formula & space group & case & method & remark & result \\
\hline
TiRh8 & I4/mmm & - & GGA-PBEsol & - & N(E) within ~0.4 eV of E$_F$ 1.237 states/eV per atom \\
BaPdZn$_2$ & No. 160 & - & DFT-LDA & - & N(E) within ~0.4 eV of E$_F$ 0.514 states/eV per atom \\
Ti$_2$Te$_3$ & No. 148 & $\mathrm{I_{Te}}$ defect, 1 out of 18 & r²SCAN & - & N(E) within ~0.4 eV of E$_F$ 0.765 states/eV per atom \\
TiRhPtCu & P-1 & - & GGA-PBEsol & - & N(E) within ~0.4 eV of E$_F$ 0.350 states/eV per atom; G$_H$ 107.4 GPa; Young's modulus (Voigt–Reuss–Hill average) 279.0 GPa; polycrystalline Poisson's ratio ν (Hill average) 0.299; v$_L$ (polycrystal) 5.473 km/s; speed of sound (shear waves, polycrystal) 2.929 km/s \\
Ca$_5$Ge$_3$H & No. 140 & neutral $\mathrm{Va_{Ge}}$ defect (9-fold site), 36-site supercell & HSE12s & - & N(E) within ~0.4 eV of E$_F$ 0.340 states/eV per atom \\
RhSi$_2$ & No. 64 & neutral $\mathrm{Si_{i}}$ defect, 48-site supercell & DFT-LDA & - & N(E) within ~0.4 eV of E$_F$ 0.279 states/eV per atom \\
W$_2$SnTe$_2$S$_2$Se$_2$ & No. 1 & - & r2SCAN+rVV10 & - & N(E) within ~0.4 eV of E$_F$ 0.279 states/eV per atom \\
TiCo$_4$Al$_5$ & No. 123 & - & r²SCAN & - & N(E) within ~0.4 eV of E$_F$ 0.474 states/eV per atom \\
Ag2Cu & P4/nmm & - & SCAN+rVV10 & - & N(E) within ~0.4 eV of E$_F$ 0.277 states/eV per atom \\
Ca$_2$Ni$_3$P$_4$ & No. 115 & - & r²SCAN & - & N(E) within ~0.4 eV of E$_F$ 0.480 states/eV per atom \\
InSe & Pmmn & Cd substituting for In (6-fold site), 1 in 12 & GGA-PBEsol & - & N(E) within ~0.4 eV of E$_F$ 0.146 states/eV per atom \\
Ca2HfPt4Ga3 & P-4m2 & neutral Pt vacancy (site 2 of 3), 30-atom cell & HSE & - & N(E) within ~0.4 eV of E$_F$ 0.425 states/eV per atom \\
RuPtAl$_2$ & No. 123 & - & r²SCAN & - & N(E) within ~0.4 eV of E$_F$ 0.170 states/eV per atom \\
Zr$_4$PtAg & No. 123 & $\mathrm{Cu_{Pt}}$ defect, 1 out of 4 & HISS & - & N(E) within ~0.4 eV of E$_F$ 0.487 states/eV per atom \\
ZrAu & No. 129 & $\mathrm{Ag_{Au}}$ defect, 1 out of 16 & HSE & - & N(E) within ~0.4 eV of E$_F$ 0.424 states/eV per atom \\
SrAuP & No. 119 & neutral $\mathrm{P_{Au}}$ defect, 30-site supercell & HSE & - & N(E) within ~0.4 eV of E$_F$ 0.147 states/eV per atom \\
BaAg6P2 & P4/mmm & neutral Ag vacancy (14-fold site), 36-atom cell & HSE & doubtful & N(E) within ~0.4 eV of E$_F$ 0.196 states/eV per atom \\
Co$_4$N & No. 221 & $\mathrm{Fe_{Co}}$ defect (12-fold site), 1 out of 32 & r²SCAN & - & N(E) within ~0.4 eV of E$_F$ 0.794 states/eV per atom; degree of spin polarisation around E$_F$ -76.15 %; net μ$_{spin}$ per cell 54.92 Bohr magnetons; max. atomic spin moment m$_s$ 3.263 Bohr magnetons \\
Hf$_2$ZrN & No. 65 & $\mathrm{B_{N}}$ defect, 1 out of 9 & r²SCAN & - & N(E) within ~0.4 eV of E$_F$ 0.557 states/eV per atom \\
V$_2$MoSe$_6$ & No. 2 & $\mathrm{Ta_{Mo}}$ defect, 1 out of 4 & r2SCAN+D3(BJ) & - & N(E) within ~0.4 eV of E$_F$ 0.449 states/eV per atom \\
Zr3Pt2AuAl3 & P31m & - & r²SCAN & - & N(E) within ~0.4 eV of E$_F$ 0.484 states/eV per atom \\
La2Pt2SbP & P3m1 & neutral Sb-on-P antisite, 24-atom cell & vdW-DF3-opt1 & - & N(E) within ~0.4 eV of E$_F$ 0.397 states/eV per atom \\
Ru$_3$PtAl$_4$ & No. 166 & - & GGA-PBEsol & - & N(E) within ~0.4 eV of E$_F$ 0.465 states/eV per atom \\
Ta$_2$Mo$_4$B$_3$C & No. 38 & - & GGA-PBEsol & - & N(E) within ~0.4 eV of E$_F$ 0.518 states/eV per atom; G$_H$ 147.4 GPa; Young's modulus (Voigt–Reuss–Hill average) 380.6 GPa; maximum phonon frequency at Γ (simulation cell) 592.9 cm⁻¹; polycrystalline Poisson's ratio ν (Hill average) 0.291; v$_L$ (polycrystal) 6.603 km/s \\
o-Fe$_3$B & - & - & SCAN+rVV10 & - & N(E) within ~0.4 eV of E$_F$ 0.483 states/eV per atom; degree of spin polarisation around E$_F$ -41.92 %; max. atomic spin moment m$_s$ 2.649 Bohr magnetons \\
BaAlP2O8 & P-3m1 & - & GGA-PBEsol & - & N(E) within ~0.4 eV of E$_F$ 0.501 states/eV per atom; G$_H$ 45.14 GPa; Young's modulus (Voigt–Reuss–Hill average) 114.3 GPa; elastic constant C$_{11}$ 197.7 GPa; elastic constant C$_{12}$ 87.22 GPa; elastic constant C$_{13}$ 39.42 GPa \\
AgCuNiSn & Ama2 & - & HSE & - & N(E) within ~0.4 eV of E$_F$ 0.309 states/eV per atom \\
B2 CoFe & No. 221 & $\mathrm{Ti_{Co}}$ defect, 1 out of 16 & optPBE-vdW & doubtful & N(E) within ~0.4 eV of E$_F$ 0.942 states/eV per atom; degree of spin polarisation around E$_F$ -63.62 %; net μ$_{spin}$ per cell 65.51 Bohr magnetons; max. atomic spin moment m$_s$ 2.623 Bohr magnetons \\
Zr8Ge2C3N3 & P-3m1 & neutral C-on-N antisite (site 1 of 2), 48-atom cell & GGA-PBEsol & - & N(E) within ~0.4 eV of E$_F$ 0.280 states/eV per atom \\
Ca3In12Sn & P4/mmm & Mg substituting for In (site 3 of 5), 1 in 24 & optB88-vdW & - & N(E) within ~0.4 eV of E$_F$ 0.489 states/eV per atom \\
Pt3Ni5 & R3m & Ag substituting for Ni (site 3 of 5), 5% Ag & GGA-PBEsol & - & N(E) within ~0.4 eV of E$_F$ 1.450 states/eV per atom; degree of spin polarisation around E$_F$ -54.80 %; max. atomic spin moment m$_s$ 0.807 Bohr magnetons \\
CrGa$_4$ & No. 166 & $\mathrm{Ti_{Cr}}$ defect, 1 out of 5 & r²SCAN & - & N(E) within ~0.4 eV of E$_F$ 0.357 states/eV per atom \\